Within r2SCAN+rVV10, the reaction Si-Si + HCl → Si-Cl + H-Si of one molecule with one Si-Si bond in SiOₓ glass (x = 1.75, simulated as Si₄₀O₇₀) (with the molecule sitting beside a chosen 2.34 Å Si–Si bond, before reaction, whose attacked Si is bonded to 3 O and 1 Si and whose leaving Si is bonded to 3 O and 1 Si at 102°, 115° and 120° to it) (remark: the glass is a bond-switching model) is found to have an interatomic distance between the attacked and leaving silicon atoms of 2.34 angstrom, a d(Si–Cl) between the attacked atom and the Cl from the molecule of 6.54 angstrom, a d(Cl_molecule–H_transferred) of 1.28 angstrom and a r(leaving Si···transferred H) of 6.86 angstrom.